First-principles data

the ruthenium (101̄1) surface with adsorbed CH₃O (periodic surface cell of 0.93 square nanometres) was studied in rev-vdW-DF2, where its Φ(θ = 9.7 nm⁻²) equals 3.35 eV, its mean net charge per adsorbate from Bader analysis, coverage 9.7 per nm² equals -0.49 e, its Φ(θ = 10.8 nm⁻²) equals 3.04 eV and its mean net charge per adsorbate from Bader analysis, coverage 10.8 per nm² equals -0.50 e.